First-principles data

Q: What does DD-RSH-CAM give for the Pt_Ge defect in rutile GeO₂ (P4₂/mnm, tetragonal) (remark: spin-orbit coupling matters here, and is left out; less sure for a partly filled d or f shell; the host's gap may be too wide)?
A: The transition level ε(0/+1) measured from the VBM is 1.06 eV and the transition level ε(0/+1) measured down from the CBM is 4.13 eV.

Task: estimate the DD-r2SCAN result for the Y_Al-Vac_O complex in corundum (Al₂O₃) (total magnetic moment 1 μB for q = +3 and 0 μB for q = +2).
Answer: transition level ε(+2/+3) measured from the VBM 1.35 eV and transition level ε(+2/+3) measured down from the CBM 8.80 eV

Task: estimate the DD-r2SCAN result for the Ge_C-Hᵢ complex in diamond (C) (total magnetic moment 0 μB for q = +1 and 1 μB for q = 0) (remark: it has rearranged away from the named sites; the pair isn't bound at some charges).
Answer: transition level ε(0/+1) measured from the VBM 1.45 eV and transition level ε(0/+1) measured down from the CBM 4.14 eV

Q: What does HSE06 give for Sb on S's site in free-standing monolayer 1T-PtS2 (remark: such values missed their lab check)?
A: The transition level ε(0/+1) measured from the VBM is 0.34 eV, the transition level ε(0/+1) measured down from the CBM is 2.35 eV, the vacuum-referenced (+1/0) charge transition level is -6.67 eV, the transition level ε(-1/0) measured from the VBM is 1.21 eV, the transition level ε(-1/0) measured down from the CBM is 1.47 eV and the vacuum-referenced (0/-1) charge transition level is -5.80 eV.

Q: What does r2SCAN+rVV10 + spin-orbit coupling give for Ga on In's site beside a vacancy of Se in free-standing monolayer InSe (remark: such values missed their lab check)?
A: The transition level ε(-1/0) measured from the VBM is 1.89 eV, the transition level ε(-1/0) measured down from the CBM is 0.16 eV, the vacuum-referenced (0/-1) charge transition level is -4.35 eV, the transition level ε(-2/-1) measured from the VBM is 2.60 eV, the transition level ε(-2/-1) measured down from the CBM is -0.55 eV and the vacuum-referenced (-1/-2) charge transition level is -3.64 eV.

Q: What does r2SCAN with HSE06 band edges give for Sb on In's site in InAl3P4 (P-43m) (an ordered alloy) (remark: the host's gap may be too narrow)?
A: The transition level ε(+1/+2) measured from the VBM is 1.17 eV, the transition level ε(+1/+2) measured down from the CBM is 1.24 eV, the transition level ε(0/+1) measured from the VBM is 1.66 eV and the transition level ε(0/+1) measured down from the CBM is 0.75 eV.

Task: estimate the r2SCAN result for the Al_Si-Vac_N complex in sinoite (Si₂N₂O) (global-minimum configuration found for each charge state) (remark: not checked against measurements).
Answer: transition level ε(-1/0) measured from the VBM 3.47 eV, pressure derivative of the (0/-1) level position above the valence-band maximum 39 meV/GPa and pressure coefficient of E_C − ε(0/-1) 27 meV/GPa

Q: What does G0W0 from r2SCAN + r2SCAN relaxation energies give for the Ta_Al defect in luzonite AlGa₃As₄ (chemically ordered alloy) (remark: spin-orbit coupling matters here, and is left out; less sure for a partly filled d or f shell; not converged with the cell's size; not checked against measurements)?
A: The transition level ε(+1/+2) measured from the VBM is 0.47 eV.

Task: estimate the dielectric-dependent range-separated hybrid r2SCAN result for interstitial ruthenium within the layer of free-standing single-layer 2H-WSe₂ (remark: the same atoms are lower as another defect; such values missed their lab check).
Answer: transition level ε(0/+1) measured from the VBM 0.38 eV, transition level ε(0/+1) measured down from the CBM 2.19 eV, vacuum-referenced (+1/0) charge transition level -5.38 eV, transition level ε(-1/0) measured from the VBM 1.57 eV, transition level ε(-1/0) measured down from the CBM 1.00 eV and vacuum-referenced (0/-1) charge transition level -4.19 eV

Q: What does HISS give for the S_C-Cᵢ complex in 4H-SiC (P6₃mc, hexagonal) (at the h site of C, total magnetic moment 0 μ_B for q = +2 and 1 μ_B for q = +1) (remark: it has rearranged away from the named sites; the pair isn't bound at some charges; this method missed its lab check)?
A: The transition level ε(+1/+2) measured from the VBM is 1.49 eV and the transition level ε(+1/+2) measured down from the CBM is 2.19 eV.

Q: What does HSEsol give for the Ca_Ga-Hᵢ complex in beta-Ga₂O₃ (C2/m, monoclinic) (global-minimum configuration found for each charge state) (remark: not checked against measurements)?
A: The transition level ε(0/+1) measured from the VBM is 0.44 eV, the pressure derivative of the (+1/0) level position above the valence-band maximum is 11 meV/GPa and the pressure coefficient of E_C − ε(+1/0) is 33 meV/GPa.

Q: What does DD-PBE0 on r2SCAN geometries give for an extra Mg atom in amorphous Si4O5N2 (mean over cells' lowest sites) (remark: not checked against measurements; a learned potential made the glass; this method may prefer other sites)?
A: The transition level ε(0/+2) measured from the VBM is 3.71 eV.

Q: What does DD-r2SCAN give for Nb on Ga's site in wurtzite GaN (P63mc) (in its lowest form at each charge) (remark: not checked against measurements)?
A: The transition level ε(0/+1) measured from the VBM is 3.20 eV, the pressure derivative of the (+1/0) level position above the valence-band maximum is 6 meV/GPa and the pressure coefficient of E_C − ε(+1/0) is 32 meV/GPa.

Q: What does r2SCAN give for the B_Si-Ga_Si complex in α-quartz SiO₂ (global-minimum configuration found for each charge state) (remark: the pair may not be bound; not checked against measurements)?
A: The transition level ε(-2/-1) measured from the VBM is 2.81 eV, the pressure derivative of the (-1/-2) level position above the valence-band maximum is -10 meV/GPa and the pressure coefficient of E_C − ε(-1/-2) is 103 meV/GPa.

Task: estimate the HSE06 result for the K_Al defect in Al₂MgO₄ spinel (Fd3̄m, cubic) (remark: the host's gap may be too narrow).
Answer: transition level ε(0/+1) measured from the VBM 0.79 eV, transition level ε(0/+1) measured down from the CBM 6.39 eV, transition level ε(-1/0) measured from the VBM 1.60 eV, transition level ε(-1/0) measured down from the CBM 5.59 eV, transition level ε(-2/-1) measured from the VBM 1.85 eV and transition level ε(-2/-1) measured down from the CBM 5.33 eV

Q: What does HSE06 give for interstitial H in MgZnSe2 (P-4m2) (an ordered alloy) (remark: a lower state may be missing; the host's gap may be too narrow)?
A: The transition level ε(-1/+1) measured from the VBM is 1.85 eV and the transition level ε(-1/+1) measured down from the CBM is 1.09 eV.

Q: What does dielectric-dependent range-separated hybrid r2SCAN give for niobium atom replacing molybdenum in a free-standing 2H-MoS₂ monolayer (remark: a charge is only barely stable; such values missed their lab check)?
A: The transition level ε(0/+1) measured from the VBM is 0.13 eV, the transition level ε(0/+1) measured down from the CBM is 2.62 eV and the vacuum-referenced (+1/0) charge transition level is -6.53 eV.

Task: estimate the r2SCAN result for the P_Si-Vac_Si complex in zircon-type ZrSiO₄ (global-minimum configuration found for each charge state) (remark: not checked against measurements).
Answer: transition level ε(-3/0) measured from the VBM 1.71 eV, pressure derivative of the (0/-3) level position above the valence-band maximum 14 meV/GPa and pressure coefficient of E_C − ε(0/-3) 14 meV/GPa

Task: estimate the r2SCAN with HSE06 band edges result for the Li_Sr defect in tausonite (TiSrO₃) (remark: the host's gap is unsure; the carriers probably lie mostly on the host's atoms; this method missed its lab check).
Answer: transition level ε(-1/+1) measured from the VBM 0.62 eV

Task: estimate the PBEsol on r2SCAN geometries result for an interstitial Ir atom in a-SiOₓ (x = 1.5) (ground-state site in each structural model, averaged over models) (remark: not checked against measurements; the glass is a bond-switching model).
Answer: transition level ε(0/+1) measured from the VBM 0.89 eV and transition level ε(-1/0) measured from the VBM 1.33 eV

Q: What does r2SCAN+rVV10 with HSE06 band edges give for the Bi_Te defect in cubic CdMg₃Te₄ (P4̄3m, cubic) (chemically ordered alloy) (remark: spin-orbit coupling matters here, and is left out; a charge may not be stable; the host's gap may be too narrow; this method missed its lab check)?
A: The transition level ε(+2/+3) measured from the VBM is 0.05 eV, the transition level ε(+2/+3) measured down from the CBM is 2.70 eV, the transition level ε(+1/+2) measured from the VBM is 0.20 eV and the transition level ε(+1/+2) measured down from the CBM is 2.55 eV.

Task: estimate the rev-vdW-DF2 result for isolated manganese adatom on an unsupported 2H-WS₂ monolayer (remark: its spin or shape changed in this method; such values missed their lab check).
Answer: transition level ε(0/+1) measured from the VBM 1.01 eV, transition level ε(0/+1) measured down from the CBM 0.85 eV and vacuum-referenced (+1/0) charge transition level -4.92 eV

Q: What does r2SCAN+rVV10 with HSE06 band edges give for the Bi_Zn defect in ZnTe (remark: spin-orbit coupling matters here, and is left out)?
A: The transition level ε(0/+1) measured from the VBM is 1.50 eV, the transition level ε(0/+1) measured down from the CBM is 0.82 eV, the transition level ε(-1/0) measured from the VBM is 1.84 eV and the transition level ε(-1/0) measured down from the CBM is 0.48 eV.

Task: estimate the HSE06 result for O on N's site next to a vacancy of N in beta-Si3N4 (P63/m) (on the N site with 3 Si neighbours at a mean 1.73 Å and the N site with 3 Si neighbours at a mean 1.74 Å, net spin 0 μB at charge 0 and 1 μB at charge -1, in a metastable form at charge 0).
Answer: transition level ε(-1/0) measured from the VBM 3.31 eV and transition level ε(-1/0) measured down from the CBM 2.46 eV

Task: estimate the DD-r2SCAN result for the Pd_Cd defect in CdTe (total magnetic moment 2 μB for q = 0 and 1 μB for q = -1).
Answer: transition level ε(-1/0) measured from the VBM 0.92 eV and transition level ε(-1/0) measured down from the CBM 0.88 eV

Q: What does r2SCAN with HSE06 band edges give for the Taᵢ defect in cubic BN (remark: a lower state may be missing; not converged with the cell's size; spin-orbit coupling matters here, and is left out; less sure for a partly filled d or f shell; the host's gap may be too narrow; the guest may have taken a host atom's site)?
A: The transition level ε(0/+1) measured from the VBM is 3.72 eV, the transition level ε(0/+1) measured down from the CBM is 2.07 eV, the transition level ε(-1/0) measured from the VBM is 5.60 eV and the transition level ε(-1/0) measured down from the CBM is 0.19 eV.

Q: What does r2SCAN give for Ba on Hf's site next to Nb on Hf's site in monoclinic HfO2 (P21/c) (in its lowest form at each charge) (remark: not checked against measurements)?
A: The transition level ε(-2/-1) measured from the VBM is 3.58 eV, the pressure derivative of the (-1/-2) level position above the valence-band maximum is 10 meV/GPa and the pressure coefficient of E_C − ε(-1/-2) is -5 meV/GPa.

Q: What does G0W0 from r2SCAN + r2SCAN relaxation energies give for interstitial Au in alpha-AlF3 (R-3c) (remark: a lower state may be missing; spin-orbit coupling matters here, and is left out; less sure for a partly filled d or f shell; an unsure finite-size correction; the host's gap may be too narrow; not converged with the cell's size; not checked against measurements)?
A: The transition level ε(+1/+2) measured from the VBM is 3.84 eV.

Q: What does DD-RSH-CAM give for the Ba_Zn defect in cubic Zn₇MgSe₈ (F4̄3m, cubic) (ordered alloy, Wyckoff position 4b, coordinated by 4 Se at an average distance of 2.47 Å) (remark: a charge may not be stable)?
A: The transition level ε(+1/+2) measured from the VBM is 0.10 eV and the transition level ε(+1/+2) measured down from the CBM is 3.10 eV.

Task: estimate the r2SCAN result for interstitial O in amorphous In-Zn oxide (In:Zn = 1:1) (at a site where it rests at charge 0 as a peroxide ion, with O bonded to In at 2.19 Å, In at 2.23 Å, In at 2.30 Å, and O bonded to Zn at 1.99 Å, In at 2.27 Å) (remark: a learned potential made the glass; not checked against measurements, and a related check on crystals missed; a single hole may be bound too weakly; one site in one model; includes a lasting rearrangement of the glass).
Answer: transition level ε(-2/-1) measured from the VBM 0.22 eV

Q: What does DD-r2SCAN give for the Cr_B defect in cubic BAs (total magnetic moment 3 μB for q = 0 and 4 μB for q = -1)?
A: The transition level ε(-1/0) measured from the VBM is 1.20 eV and the transition level ε(-1/0) measured down from the CBM is 0.69 eV.

Task: estimate the HSE06 on r2SCAN geometries result for interstitially incorporated Pt in amorphous Al₂O₃ (ground-state site in each structural model, averaged over models) (remark: not checked against measurements; a learned potential made the glass; charge or spin leaves the guest in some cells; an electronic state is unsure).
Answer: transition level ε(+3/+4) measured from the VBM 0.04 eV